Ti substituting for Si at the (011) twin boundary in C54 TiSi2, 0.88 solute atoms per nm², with a the shortest axis and c the longest
functional: DFT-r2SCAN
remark: not checked against measurements
segregation energy at the most favorable site relative to the corresponding bulk TiSi2 site, negative if segregating: -0.08 eV

low-density a-InGaZnO4 model with ρ = 5.24 g·cm⁻³, O atom (bonded to 3 In and 1 Ga; 3.39 Å from the defect) at interstitial H (charge -1; as H on metal; nearest metals Ga at 1.6 Å, Ga at 1.8 Å, Ga at 2.6 Å, Zn at 2.7 Å and Zn at 3.4 Å)
functional: HSE06 on r²SCAN geometries
remark: such values missed their lab check; a learned potential made the glass; usually not the lowest form at this charge
¹⁷O NMR quadrupolar coupling parameter C_Q: 2.18 MHz

first transition state in the aqueous oxidation of the Si-C bond of Si(OH)3-CH2SiH3 (a cluster model of SiC or SiCO) by H2O2, 3 further explicit waters, etchant at 1 mol/L, multistep oxidation; at this point: Si-O forms and 2 H transfers
functional: B3LYP-D4/C-PCM
Si(central)–C(leaving) bond length: 1.881 Å
absolute value of the imaginary frequency: 550 cm^-1
incipient Si–O bond length: 1.932 Å
angle between the forming bond and the leaving-group bond: 86 deg

fcc Cu(110) with one surface Cu vacancy per cell, surface unit cell of area 108 Å²
functional: DFT-r2SCAN
remark: not checked against measurements
share of surface-reflected electrons that conserve k∥: 0.86
probability of electron reflection into another band: 0.00